Simulation summary

Task: estimate the rVV10 result for the (110) surface of Hf2TaRu (P4/mmm) (11.3 Å film).
Answer: computed band gap 0.00 eV

Task: estimate the HSE result for a (001) slab of LaFeF6 (Fm-3m) (4.3 Å film).
Answer: computed band gap 4.24 eV

Q: What does HSE give for Sc4AgZn (P4/mmm)?
A: The computed band gap is 0.00 eV.

Task: estimate the HSE result for Sr3ZnTaNbO9 (P3m1).
Answer: computed band gap 4.67 eV